Calculated properties

Within HSE06, RaGe4O9 (space group P-6c2) is found to have a volume of 14.4 Å³ per atom.

Within r²SCAN, a (001) slab of TiNiCu2 (space group I4/mmm) (NSP calculation) is found to have a surface energy of 2.05 J/m².

Within r²SCAN+rVV10, In2Sn3Bi2 (space group Pnnm) is found to have a density of 8.33 g/cm³, an energy above competing phases of 138 meV/atom, a cohesive energy of 2.85 eV/atom and a states at Fermi level of 0.44 per eV per atom.

Within r²SCAN+D4, AsBrF2 (space group Pca21) is found to have a density of 3.47 g/cm³ and an energy above competing phases of 43 meV/atom.

ordered Hg0.5Zn0.5As2 (space group Pc) was studied in HSEsol, where its net moment equals 0.00 μB per atom.

Within r²SCAN, MnOsAl3 (space group I4mm) is found to have an energy of formation of -0.39 eV per atom.

rhombohedral aluminum trifluoride was studied in r²SCAN, where its net moment equals 0.00 μB per atom.

Within r²SCAN, CoPt8 (space group I4/mmm) is found to have a theoretical band gap of 0.00 eV.

Within HSE06, ordered Mg0.5Cd0.5S (space group P3m1) is found to have a theoretical band gap of 2.58 eV.

MgIn2Te2Se2 (space group C2) was studied in r²SCAN+rVV10, where its volume equals 31.8 Å³ per atom.

ZnPt2O3 (space group I-4m2) was studied in HSE06, where its theoretical band gap equals 1.61 eV.

Within r²SCAN, Reuss's bound at 300 K, Ba4Mo6O19 (space group I23) is found to have a Reuss bulk modulus at 300 K by r2SCAN of 112.1 GPa.

Within PBEsol, MgZn2Al2Ge2 (space group P-3m1) is found to have a lowest plasma frequency of any direction of 2.46 eV, a highest plasma frequency of any direction of 4.95 eV, a plasma frequency along a of 4.95 eV, a plasma frequency along b of 4.95 eV, a plasma frequency along c of 2.46 eV and a root-mean-square Fermi velocity of 9.40 10⁵ m/s.

Cu3HgZn2GaSiTe8 (space group P-4) (temperature: 600, bands: hse06, carriers: holes, doping: 19) was studied in AMSET without the carriers' screening of phonons (r²SCAN's bands fitted to HSE06's, with spin-orbit coupling), where its Seebeck coefficient with 10¹⁹ holes per cm³ at 600 K by AMSET equals 357 μV/K, its peak power factor with holes at 600 K by AMSET equals 18.8 μW/(cm K²), its peak power factor with holes at 600 K by AMSET along the best axis equals 19.4 μW/(cm K²), its ratio of the best axis's peak power factor with holes at 600 K by AMSET to the worst axis's at that doping equals 1.1 and its peak figure of merit with holes at 600 K for an assumed lattice equals 0.76.

PbBi(OH)Te2·2H2O (space group Cm) was studied in optB86b-vdW, where its net moment equals 0.00 μB per atom.

Within r²SCAN, 3R-copper(I) aluminate is found to have a density of 5.12 g/cm³ and an energy above competing phases of -25 meV/atom. Experiment gives it a density of 5.104 g/cm³ (rhombohedral, X-ray).